Simulation summary

a-Si0.74C0.26 (ρ = 2.414 g/cm³) by r2SCAN+rVV10 (remark: a learned potential made the glass) → harmonic c_V at 500 K 0.911 J/(g K), harmonic c_V at 600 K 0.947 J/(g K)
amorphous Zr76Cu24 by DFT (r2SCAN) (remark: a learned potential made the glass; this method failed its lab check) → thermal conductivity κ at 600 K 10.3 W/m-K
a-Se46Si5Te49 by r2SCAN+rVV10 (remark: a learned potential made the glass; its conductivities tend to be high) → amorphous limit of thermal conductivity (Cahill–Pohl) at 300 K 0.22 W/m-K, Cahill–Pohl κ_min(T → ∞) 0.22 W/m-K, P-wave velocity V_P 2.04 km/s, transverse acoustic velocity 1.06 km/s
amorphous Nb2O5-doped TiO2 (17 mol% Nb2O5) by r2SCAN+rVV10 (remark: a learned potential made the glass) → mean Z*_Nb 6.36 e, mean Z*_O -2.66 e, mean Z*_Ti 5.41 e
a-Ge0.2222Sb0.2222Te0.1111Se0.4444 by r2SCAN+rVV10 (remark: a learned potential made the glass; its conductivities tend to be high) → amorphous limit of thermal conductivity (Cahill–Pohl) at 300 K 0.27 W/m-K, Cahill–Pohl κ_min(T → ∞) 0.27 W/m-K, P-wave velocity V_P 2.29 km/s, transverse acoustic velocity 1.23 km/s
a-B0.56La0.37Si0.07OxNy (N/(N+O) = 0.3) by r2SCAN+rVV10 (remark: a learned potential made the glass) → optical relative permittivity ε_opt 3.71, ε_static 15.1
a-Ge26Se65Te9 by r2SCAN+rVV10 (remark: a learned potential made the glass) → density 4.294 g/cm³, elastic modulus (E) 13.000 GPa, average CN 2.537, bond length (mean) 2.407 angstrom, formation energy -0.142 eV per atom
amorphous Ge31S36Te33 by r2SCAN+rVV10 (remark: a learned potential made the glass; this method failed its lab check; its conductivities tend to be low) → κ_AF at 300 K 0.144 W/m-K, thermal diffusivity at 300 K 0.116 mm²/s
amorphous La42Ta31Ge27 oxide by r2SCAN+rVV10 (remark: a learned potential made the glass) → harmonic c_V at 100 K 0.160 J/(g K), harmonic c_V at 150 K 0.226 J/(g K), harmonic c_V at 200 K 0.276 J/(g K), harmonic c_V at 250 K 0.313 J/(g K), harmonic c_V at 300 K 0.340 J/(g K), harmonic c_V at 400 K 0.376 J/(g K)
B5C10Fe69Ta16 amorphous alloy by DFT (r2SCAN) (remark: a learned potential made the glass) → harmonic c_V at 500 K 0.347 J/(g K), harmonic c_V at 600 K 0.352 J/(g K)
a-SiO2-Al2O3 (28.2 mol% Al2O3, balance SiO2) by r2SCAN+rVV10 (remark: a learned potential made the glass) → optical relative permittivity ε_opt 2.40, ε_static 5.37
a-HfO2-BaO (48 mol% BaO, balance HfO2) by r2SCAN+rVV10 (remark: a learned potential made the glass; this method failed its lab check; its conductivities tend to be low) → κ_AF at 300 K 0.534 W/m-K, thermal diffusivity at 300 K 0.272 mm²/s